DFT results

We ran DFT (r2SCAN) on He_i in RuO2 (ruthenium dioxide) (P4_2/mnm, tetragonal) (at 1 bar He, assuming no compound formation) (remark: not checked against measurements; run without spin, though r2SCAN would give the crystal moments) and found that its log10 of the helium solubility (atoms per host atom) at 100 °C is -36.4, its log10 of the helium solubility (atoms per host atom) at 400 °C is -23.0 and its log10 of the helium solubility (atoms per host atom) at 800 °C is -16.8.
We ran r²SCAN+rVV10 on rescaled r²SCAN geometries on interstitial He in W (Pm-3n) (under 1 bar of He, if no compound forms) (remark: not checked against measurements) and found that its log10 of the helium solubility (atoms per host atom) at 100 °C is -83.8, its log10 of the helium solubility (atoms per host atom) at 400 °C is -48.9 and its log10 of the helium solubility (atoms per host atom) at 800 °C is -32.7.